Computed values

| Crystal | Space group | Case | Theory | Remark | Result |
|---|---|---|---|---|---|
| bond scission of adsorbed SiBr2CH3 that gives CH3* and SiBr2* on Si-terminated MoSi2(112) with the tetragonal crystal structure | - | - | harmonic transition-state theory on r2SCAN+rVV10//rev-vdW-DF2 | the same calculation in rev-vdW-DF2 missed its lab check on barriers | base-10 logarithm of the forward reaction rate constant in s⁻¹ at 200 °C -6.7; base-10 logarithm of the forward reaction rate constant in s⁻¹ at 300 °C -3.3; base-10 logarithm of the forward reaction rate constant in s⁻¹ at 400 °C -0.9; common logarithm of the rate constant of the back reaction in s⁻¹ per site, at 300 °C and unit coverages -5.3 |
| non-crystalline HfSiO4 | - | one Kr atom, TS geometry, bottleneck site of one supercell, within a ring formed by 3 Hf, 4 Si and 7 O atoms, centred 1.94 Å from the closest atom of the undistorted network, shortest contact Kr···O = 2.53 Å | r2SCAN+rVV10 | a learned potential made the glass; bonds of the glass change | net charge on the Kr atom by Bader partitioning 0.03 e; max. glass-atom displacement 0.91 Å; ΔE_strain of the amorphous host 1.55 eV |
| polar Pca2₁ orthorhombic Hf0.5Zr0.5O2 | - | (001) film, +3% biaxial strain, one Hf16Zr16O64 SQS | r2SCAN+rVV10 | - | effective coordination number of Hf 6.5; average first-shell bond length of Hf 2.145 Å; effective coordination number of Zr 6.5; average first-shell bond length of Zr 2.159 Å; effective coordination number of O 3.3; average first-shell bond length of O 2.153 Å |
| intermediate in the aqueous cleavage of the Ge-Ge bond of Ge(GeH3)2(OH)-GeH3 (a cluster model of germanium) by HF | - | 3 further explicit waters, etchant at 1 mol/L, direct path with no adduct; at this point: with the bond broken and a new group on the center | ωB97M-V/SMD//B3LYP-D4 | - | partial charge on the central Ge from IAO population analysis 0.93 e; IAO charge on the leaving Ge -0.36 e; Ge-F Wiberg bond order (new bond) 0.54 |
| monoclinic hafnia | P21/c, No. 14 | Si–F defect pair (Si_Hf–F_O), ground-state configuration in each charge state | DD-r2SCAN | the supercell may bias an open shell's anisotropy; not checked against measurements | formation energy sensitivity to equibiaxial tensile strain in the (001) plane for the defect with charge 0, ∂E_form/∂ε 32 meV/%; strain derivative of the defect formation energy under uniaxial tension along [100], charge state 0 -18 meV/% |
| bare ruthenium (0001) substrate | - | band of the antisymmetric C-H stretch of CH3 bonded to N (the lower in wavenumber of 2 such; 4 modes per cell) at the reacting site after the step Hf(NMe2)4 → Hf(NMe2)3* + NMe2*, lateral cell size 1.0 nm² | DFT-PBEsol | such values missed their lab check in r2SCAN+rVV10; the product may have lower forms | intensity-weighted centroid of the harmonic frequencies 2875 cm-1 |
| gas-phase dissociative electron attachment e⁻ + AcOnBu → nBu + OAc⁻ | - | parent molecule: butyl acetate | PBE0-D3(BJ)//ωB97X-D3(BJ) | not checked against measurements | 0 K thermochemical limit for the reaction 0.56 eV |
| gaseous PFCl | - | name: chlorofluorophosphorus | ωB97M-V//ωB97X-D3(BJ) | - | P 3p component of the MO hosting the attached electron after geometry relaxation of the anion 85 %; Cl 3p component of the MO hosting the attached electron after geometry relaxation of the anion 7 %; F 2p component of the MO hosting the attached electron after geometry relaxation of the anion 6 %; r_rms (added-electron orbital, anion at its optimized geometry) 1.7 Å |
| Cl in bcc Mo (at the Σ13 (431)[-111] STGB) | - | interstitial solute, areal density 0.99 nm⁻² | DFT (r2SCAN) | - | shortest chlorine-molybdenum distance 2.31 Å; Bader-analysis charge state of the chlorine solute (negative = electrons gained) -0.98 e; dilation normal to the GB plane relative to the clean GB 0.13 Å |
| noncrystalline SiO2 surface with 4.1 OH per 100 Å² | - | etch step (*O)SiF3 + NH3(g) → *OH + SiF3(NH2)(g) (NH3 breaking the last Si-O back bond; once the site has reacted with 2 HF), Si center with bond distances of 1.56, 1.57 and 1.57 Å to F and 1.60 Å to O before reaction, 1.60 Å bond cleaved, 1.45 nm² simulation cell | r2SCAN+rVV10 | one patch of a glass that a learned potential made; one site of one small amorphous model; the surface is metastable, as it has a lower form | vacuum-aligned highest occupied level of the product slab, free of gaseous products -8.00 eV; lowest unoccupied energy level of the slab relative to vacuum after the reaction step and removal of any gaseous product -1.54 eV; change in outward dipole moment per cell after the reaction step and removal of any gaseous product, relative to the surface before the step 0.16 e Å |
| Ru + Bi system (two neutral atoms in free space) | - | lowest electronic state found, interaction energy divided by the bare nuclear Coulomb repulsion | scalar-relativistic r2SCAN | not checked against measurements; lacks spin-orbit coupling, which matters here | screening function χ at an internuclear separation of 2 Å 5.25e-05; screening function χ at an internuclear separation of 2.2 Å -4.7e-05; screening function χ at an internuclear separation of 2.4 Å -8.54e-05 |
| CHC adlayer on the Si-terminated HfSi(210) surface (b < c < a) | - | simulation cell of 1.07 nm² in the surface plane | rev-vdW-DF2 | - | WF at 3.7 per nm² 4.45 eV; average net Bader charge on each adsorbate at 3.7 nm^-2 -2.00 e; WF at 4.7 per nm² 4.44 eV; average net Bader charge on each adsorbate at 4.7 nm^-2 -2.03 e; WF at 5.6 per nm² 4.25 eV; average net Bader charge on each adsorbate at 5.6 nm^-2 -1.70 e |
| non-crystalline Al2O3 with 7.2 surface OH groups per square nanometer | - | reaction Ru(tmm)(CO)3 → Ru(tmm)(CO)2* + CO (Ru(tmm)(CO)3 = tricarbonyl(trimethylenemethane)ruthenium) at a full inhibitor layer of bis(dimethylamino)dimethylsilane (bound by SiMe2(NMe2)2 + H* → SiC4H12N* + C2H7N; 1.8 per nm²), A = 1.11 nm², P = 10 Pa | transition-state theory on optB88-vdW//r2SCAN+rVV10 | not checked against measurements; from a constrained structure, not a true saddle; one patch of a glass that a learned potential made; the slab has a lower form; with estimated vibrations | log10 k_fwd (k_fwd in s⁻¹, adsorbed reactant) at 250 °C -10.0 |
| HCl adsorption on TiN(111) carrying a complete O overlayer in the positions of the next N plane | - | molecular adsorption, coverage 1.08 nm⁻² | r2SCAN+rVV10 | an idealized termination | E_def(surface) 0.01 eV; adsorbate preparation energy 0.00 eV; adsorbate-surface interaction energy relative to the deformed fragments -0.20 eV; E_ads,nl (nonlocal dispersion part of the adsorption energy) -0.10 eV; ΔZPE of adsorption 0.04 eV; highest normal-mode wavenumber of the adsorbate in the harmonic approximation 2809 cm-1 |
| amorphous InGaZnO4 (cooled at 3 K/ps) | - | mean spectrum of 32 random O atoms, defect-free, 1 eV broadening, energy scale calibrated to ZnO's measured peak | r2SCAN with a full core hole | not checked against measurements; a learned potential made the glass | X-ray absorption cross section at the single peak of the oxygen K edge 0.98 Mb |
| wurtzite-type ZnO with sodium substituted on 4.17% and boron on 4.17% of the cation sites | - | zero stress, one Zn44Na2B2O48 special quasirandom structure (SQS) | DFT (LDA) | not checked against measurements | open-circuit longitudinal sound velocity along the c axis 6.62 km/s |
| tetragonal perovskite BTO | - | Mg atom occupying a Ba lattice site (Mg_Ba) | DD-RSH-CAM | the perfect host is probably unstable at 0 K; the carriers may be the host's own; a charge may not be stable | (4+/2+) transition level above the valence band 0.98 eV; (4+/2+) transition level below the conduction band 3.37 eV; (2+/0) transition level above the valence band 1.20 eV; (2+/0) transition level below the conduction band 3.14 eV |
| single Li atom on suspended 1H-MoS2 monolayer with a 21.8° 5-7 tilt grain boundary having Mo-Mo bonds | - | - | r2SCAN+rVV10 | this method missed its lab check | binding energy at the most stable site, relative to the free atom (positive = bound) 3.31 eV; ETS − E_free atom for penetration through the sheet -1.21 eV; energy of the Li atom at its global minimum site, bulk Li as reference -1.69 eV; energy relative to bulk Li at the transition state for passing through 0.41 eV; most favorable site energy, adatom on the perfect sheet as reference -1.40 eV; energy relative to an adatom on the pristine sheet at the transition state for passing through 0.69 eV |
| gaseous FeCp(SiH3)(CO)2 | - | name: dicarbonyl(cyclopentadienyl)(silyl)iron | ωB97M-V//ωB97X-D3(BJ) | - | ΔE for cation relaxation from the neutral equilibrium structure -0.56 eV |
| lithium niobate (LiNbO3) | R3c, No. 161 | LiNbO3 structure, under uniaxial tensile stress along [2-1-10] | DFT (r2SCAN) | not checked against measurements | nominal tensile strain at the stress maximum 8.1 % |
| gas-phase reaction BCl2 → BCl + Cl | - | - | a collision-limit estimate on r2SCAN-D4//PBE0-D3(BJ) | not checked against measurements | maximum possible log10 k∞ at 200 °C, k∞ in s⁻¹ -26.4; maximum possible log10 k∞ at 300 °C, k∞ in s⁻¹ -19.1; maximum possible log10 k∞ at 400 °C, k∞ in s⁻¹ -14.0 |
| aqueous silicon–carbon bond hydrolysis facilitated by 1,2-diaminoethane in the Si(OH)3–CH3 cluster representing a low-κ organosilicate | - | 3 added explicit waters, c(etchant) = 1 mol/L, along the associative path | ωB97M-V/C-PCM//B3LYP-D4 | this method missed its lab check; the change with temperature is unreliable | log10(k_Eyring/s⁻¹) per bond at 80 °C with 1 mol/L etchant -11.0 |
| Co_6 cluster on monolayer WS2 | - | - | r2SCAN+rVV10 | this method missed its lab check; reactions weren't searched for, so a lower one may exist | energy of a surface-bond-breaking form relative to the ground-state intact form -0.31 eV |
| Cl at the Σ5 (210)[001] symmetric tilt grain boundary in fcc Cu | - | substituting for Cu, 7.0 solute atoms per nm² | PBEsol + Landauer transport | the same calculation in r2SCAN missed its lab check on pure metals' clean boundaries; the solute changed the boundary's structure; the solute may have parted the grains; may not be converged | change in specific resistance relative to the clean grain boundary 3.86 fΩ m²; areal resistance 4.00 fΩ m²; ⟨R⟩, average electron reflection probability 82.3 %; Landauer conductance per unit cross-sectional area 0.2056 ×10¹⁵ S/m² |
| gas-phase ion-pair formation e⁻ + GeEtCl → GeCl⁻ + C2H5⁺ + e⁻ | - | - | PBE0-D3(BJ)//ωB97X-D3(BJ) | not checked against measurements | 0 K thermochemical limit for the reaction 9.31 eV |
| zinc-blende silicon carbide | - | Zn atom occupying a Si lattice site (Zn_Si), q = -2, without phonon-carrier scattering | r2SCAN + T-matrix and Boltzmann transport | this method missed its lab check on dopants that give free carriers; the defect's scattering is probably a little low; may not be converged in the phonon mesh | defect concentration giving ΔκL/κL,0 = −10% at room temperature 3.4e+18 cm⁻³; defect concentration giving ΔκL/κL,0 = −50% at room temperature 9e+19 cm⁻³ |
| amorphous GaZnO_x (Ga/Zn = 1/5) | - | O atom (bonded to 4 Zn; 2.63 Å from the defect) at an O vacancy holding one H (charge -1; as H on metal; the missing O was bonded to 4 Zn; nearest metals Zn at 1.8 Å, Zn at 1.8 Å, Zn at 2.2 Å, Zn at 2.7 Å and Zn at 3.3 Å) | HSE06 on r2SCAN geometries | such values missed their lab check; a learned potential made the glass; metals trap two of the electrons, and in HSE06 such forms are almost never as stable as charge +1 | ¹⁷O quadrupole coupling C_Q (eQV_zz/h) -2.08 MHz |
| the gas-phase dissociation GeCl3(dmae)⁺ (rearranged) → GeCl2(dmae)⁺ + Cl | - | dmae: 2-dimethylaminoethoxo | ωB97M-V//ωB97X-D3(BJ) | not checked against measurements | energy change on dissociation at 0 K 1.62 eV |
| amorphous GaZnO_x (Ga/Zn = 1/1) | - | Ga atom (neighbours O at 1.82, 1.83 and 1.85 Å; nearest metal Zn at 3.14 Å; 1.9 Å from the defect) at an O vacancy (charge +1; the missing O was bonded to 2 Ga and 1 Zn; nearest metals Ga at 1.8 Å, Ga at 1.9 Å, Zn at 2.6 Å, Ga at 3.5 Å and Ga at 3.8 Å) | DFT (r2SCAN) | not checked against measurements; a learned potential made the glass; this method's Ga and In couplings were 30 to 70% too small in two measured radicals; the isotropic part lacks core polarization; this form is never the stable one in HSE06 | ⁶⁹Ga Fermi-contact hyperfine constant 662 MHz; principal value of A(⁶⁹Ga) with the smallest magnitude 618 MHz; intermediate-magnitude principal value of the ⁶⁹Ga hyperfine tensor 621 MHz; ⁶⁹Ga hyperfine principal value (largest in magnitude) 747 MHz |
| a 6-atom In cluster on Si(111), with one H on each top Si atom | - | lowest form found, unreacted with the surface | HSE06+D3(BJ)//r2SCAN+rVV10 | the same calculation in r2SCAN+rVV10 missed its lab check; a larger cell may hold a lower, longer shape; rests on an intact structure that is metastable against reacting with the surface | splitting energy into 4-atom + 2-atom adsorbed clusters 1.80 eV |
| interstitial H near the interface between nitrided SiO2 and the polar faces of 4H-SiC | - | 1.2 Å into the amorphous SiO2 from interface 2, the C face, (000-1), of 4H-SiC against nitrided SiO2, bonded to 1 N at charge +1, bonded to 1 O at charge -1, Fermi level at the VBM of 4H-SiC, against H2 molecules | hybrid DFT (HSE06) | one site in one model; the H stays a proton, with its electrons on the stack's own atoms; not checked against measurements | E_form(q = 0) 0.76 eV; E_form(q = -1) 2.62 eV |
| gallium nitride (GaN) | P63mc, No. 186 | Cd solute atom at an Ga lattice site near the I2 SF on (0001), net charge -1 e | DFT (r2SCAN) | - | Q_Bader(Cd), site nearest the fault plane 0.99 e; distance between cadmium and its closest atom, for Cd on the site nearest the fault plane 2.171 Å; Q_Bader(Cd), far from the fault 1.01 e; nearest-neighbor distance of Cd far from the fault 2.178 Å |